compound  symmetry  method  bulk modulus [GPa]  experiment
DyMn2  Cmcm  DFT-r2SCAN  54  DyMn2 (C15, Fd-3m): bulk modulus 63.2 GPa
lanthanum magnesium nitride (LaMgN$_3$)  P$\bar{1}$, no. 2  DFT-r2SCAN  86  -
Re$_2$SbO$_6$  C2/c, no. 15  DFT-r2SCAN  162  -
Hf$_2$Pd$_2$Ag$_2$InAl  P$\bar{4}$m2, no. 115  DFT-r2SCAN  145  -
yttrium scandium germanide (YScGe$_2$)  Amm2, no. 38  DFT-r2SCAN  90  -
MgPdPtCu  Pmmm  DFT-r2SCAN  153  -
intermetallic Y$_3$Ag$_4$Al$_2$  C2/m, no. 12  DFT-r2SCAN  77  -
intermetallic Sc$_3$Mg$_2$Co  Cmmm, no. 65  DFT-r2SCAN  50  -
strontium magnesium rhodium oxide (Sr$_4$MgRh$_3$O$_{12}$)  Im$\bar{3}$m, no. 229  DFT-r2SCAN  152  -
chromium vanadium selenide (CrVSe$_4$)  P$\bar{6}$m2, no. 187  r2SCAN+rVV10  40  -
Nb3Rh2Ir  P4/mmm  DFT-r2SCAN  249  -
iridium fluoride (IrF$_3$)  R$\bar{3}$c, no. 167  DFT-r2SCAN  67  -
ZrNb2Ge2  P4/mbm  DFT-r2SCAN  168  -
NbSbF$_{10}$  P$\bar{1}$, no. 2  r2SCAN+rVV10  15  -
intermetallic CaAg$_2$Al$_2$  P4/nmm, no. 129  DFT-r2SCAN  70  -
intermetallic La$_2$CuAg$_3$Al$_4$  P$\bar{4}$m2, no. 115  DFT-r2SCAN  84  -
V5RuSi2  P-4m2  DFT-r2SCAN  229  -
strontium iron titanium oxide (Sr$_6$FeTi$_3$O$_{14}$)  P4mm, no. 99  r2SCAN+U  150  -
C$_5$H$_4$CdN$_{10}$  P$\bar{1}$, no. 2  r2SCAN+rVV10  16  -
Ca2Pd6ZnB  R-3m  DFT-r2SCAN  107  -
intermetallic Tm$_6$Ni$_2$Sn  Immm, no. 71  DFT-r2SCAN  66  -
intermetallic Sr$_2$Pd$_3$Ag  R$\bar{3}$m, no. 166  DFT-r2SCAN  81  -
intermetallic V$_6$NiGa  Pm$\bar{3}$, no. 200  DFT-r2SCAN  194  -
LaSi$_3$N$_5$  P2$_1$2$_1$2$_1$, no. 19  DFT-r2SCAN  178  -